PBE run on WSnS5 (#107) finished: lowest ω_opt(Γ) (< 0 if imaginary) = -30.82 cm-1
MACE-MPA-0 (machine-learned potential) run on Pt2GeSi (P21/m) finished: lowest ω_opt(Γ) (< 0 if imaginary) = 29.88 cm-1
LDA run on Sb2Te3, sheet finished: lowest ω_opt(Γ) (< 0 if imaginary) = 49.91 cm-1
LDA run on ordered Ge0.75Si0.25 (#160), (0001) in-plane biaxial strain of -0.75% finished: lowest ω_opt(Γ) (< 0 if imaginary) = 70.78 cm-1
SevenNet-l3i5 (machine-learned potential) run on ordered In0.5Al0.5Sb (#31), (100) in-plane biaxial strain of +0.75% finished: lowest ω_opt(Γ) (< 0 if imaginary) = 30.81 cm-1
CHGNet 0.3.0 (machine-learned potential) run on ZnCo (#187), (0001) in-plane biaxial strain of +0.75% finished: lowest ω_opt(Γ) (< 0 if imaginary) = 120.6 cm-1
r2SCAN run on Hg3CdMgTe5 (#44) finished: lowest ω_opt(Γ) (< 0 if imaginary) = 18.00 cm-1
GFN1-xTB (tight binding) run on WMoS2Se2 (P3m1), +2.4% biaxial strain in the (0001) plane finished: lowest ω_opt(Γ) (< 0 if imaginary) = 20.23 cm-1
r2SCAN run on sodium oxide (Na2O) (#224) finished: lowest ω_opt(Γ) (< 0 if imaginary) = -43.42 cm-1
PBEsol run on W2ZnCdO8 (#3) finished: lowest ω_opt(Γ) (< 0 if imaginary) = 72.40 cm-1
PBE run on ordered Au2S0.5Se0.5 (#38) finished: lowest ω_opt(Γ) (< 0 if imaginary) = -78.70 cm-1
GFN1-xTB (tight binding) run on MoNbS4 (#10) finished: lowest ω_opt(Γ) (< 0 if imaginary) = -117.1 cm-1